Simulation summary

MACE-MPA-0 (machine-learned potential) gives wurtzite-stannite Cu2MnGeS4 a formation energy of -0.43 eV/atom.
MACE-MPA-0 (machine-learned potential) predicts that Ta2WN3 in R32 has a formation energy of -0.80 eV/atom.